crystal, space group, functional, remark, ΔHf [eV per atom]
orthorhombic WReTe4, Cmm2, r²SCAN+rVV10, -, 0.0
UPdAs2, P4/nmm, DFT (r2SCAN), doubtful: it includes the strain energy of another functional's geometry, -0.8
rhombohedral ZrSiC2, R3m, DFT (PBEsol), -, 0.0
monoclinic Sc4AsSe4, C2/m, DFT (PBEsol), -, -1.7